Task: estimate the HSE06 on r2SCAN geometries result for W on Si's site at the perfect screw dislocation in Si in Fd-3m (Burgers vector 1/2⟨110⟩, line along ⟨110⟩, core structure: glide set, reconstructed with a double period, one defect per 15.4 Å of line) (remark: the same calculation in r2SCAN missed its lab check).
Answer: binding energy to the dislocation in charge state 0 (positive = attractive) 1.06 eV and binding energy to the dislocation in charge state -1 (positive = attractive) 1.26 eV

Q: What does r2SCAN give for Ge_Si at the C core of the vacancy-type Frank partial in silicon carbide (SiC) in P63mc (4H polytype, Burgers vector 1/4[0001], line along ⟨11-20⟩, fault plane (0001), lowest core structure found, one defect per 12.3 Å of line) (remark: this method missed its lab check in Si; the clean core has a lower form, which was corrected for; the core shifts or is rebuilt, so it depends on the defects' spacing)?
A: The binding energy to the dislocation (positive = attractive) at a Fermi level 0.57 eV above the VBM is 0.87 eV and the binding energy to the dislocation (positive = attractive) at a Fermi level 1.74 eV above the VBM is 0.57 eV.